Simulation summary

According to r2SCAN, tetragonal Be₂PdS₃ (space group P4₂/mmc) (temperature: 300) has a τ_4ph⁻¹/τ_tot⁻¹ for heat-carrying modes (r2SCAN-BTE, T = 300 K) of 5 % and a phonon mean free path at 50% cumulative lattice thermal conductivity at 300 K (BTE, r2SCAN) of 115.1 nm.
At the PBEsol level, Sc₂SnC MAX phase shows an e-ph-limited resistivity at 300 K, minimised over current direction of 18.17 micro-ohm cm, a ratio of the largest to the smallest principal resistivity of 10.48, a ρph(77 K) from Ziman's resistivity formula of 4.70 micro-ohm cm, a phonon-limited (1/ρ)(dρ/dT) at T = 300 K of 0.37 % per K, a Drude relaxation time at 300 K of 8.7 fs and a plasma frequency (PBEsol) of 4.64 eV.
According to HSE06, BiSnSbO6 (space group P312) has a calculated minimum direct energy gap of 3.92 eV, a D_calc of 7.37 g/cm3 and an energy relative to competing phases of 18 meV per atom.
According to r2SCAN, tetragonal Fe₂NiRh (space group I4/mmm) has a V/N of 12.5 Å^3/atom.
At the r2SCAN level, rhombohedral Sc₂AsS (space group R3̄m) shows a V/N of 19.2 Å^3/atom.
According to r²SCAN, for the best-conducting or the mean polarisation, rhombohedral TiNbN₂ (space group R3̄m) (remark: above a zero of ε1 at 3.28 eV that is too damped to count) has a lowest plasmon energy ħω_p (highest-conductivity or averaged polarization) of 15.61 eV.
According to time-dependent LDA, rhombohedral Li₄EuP₂ (space group R3̄m) has a main peak position of the TDDFT energy-loss function of 14.6 eV.
According to PBEsol+DMFT at 600 K with a fixed double counting, NiAs-type CrSe (double counting: fixed, kelvin: 600) has a magnetic-ion contribution to the states at the poorer edge of the DMFT gap (0 if there is no gap or a wide band sets it) of 0.0 %.